DFT results

According to r2SCAN, YFe2Ga2C in P4/mmm has a N(E) within ~0.2 eV of E_F of 0.496 states/eV per atom.

At the HSE06 level, Si3C in Imm2 (-3% biaxial strain parallel to (001)) shows a N(E) within ~0.2 eV of E_F of 0.112 states/eV per atom, a strain energy of 23.02 meV atom⁻¹ and an average in-plane normal stress (+ tensile, − compressive) of -7.780 GPa.

At the SCAN+rVV10 level, Cs2KRbCa4Sb4 in I4mm shows an E_form of -0.92 eV per atom.

According to SevenNet-0 (machine-learned potential), RbNaHgF6 in P312 has an atomic volume of 20.9 A^3/atom.